Calculated properties

lithium niobate in R3c, at 12 GPa | PBEsol | enthalpy relative to the R-3c phase: -39.22 meV atom⁻¹
Sc2O3 in C2/m, at 4 GPa | PET-MAD-S 1.6 (machine-learned potential) | enthalpy relative to the R-3c phase: 57.06 meV atom⁻¹
yttrium oxide in R-3, at 2 GPa | PBEsol | enthalpy relative to the R-3c phase: 69.17 meV atom⁻¹
yttrium orthoaluminate in Imma, at 2 GPa | PET-OMat-S (machine-learned potential) | enthalpy relative to the R-3c phase: -1.75 meV atom⁻¹